Simulation summary

HSE06 on r2SCAN geometries predicts that an O atom (bonded to 2 In, 1 Ga and 1 Zn; 3.53 Å from the defect) at an O vacancy holding one H (charge -1; as H on metal; the missing O was bonded to 1 In and 3 Zn; nearest metals In at 1.6 Å, In at 1.8 Å, Zn at 2.0 Å, Zn at 3.6 Å and In at 3.9 Å) in amorphous InGaZnO4 cooled from the melt at 270 K/ps (remark: such values missed their lab check; a learned potential made the glass; metals trap two of the electrons, and in HSE06 such forms are almost never as stable as charge +1; includes a lasting rearrangement of the glass) has a NQCC C_Q for ¹⁷O of -3.77 MHz.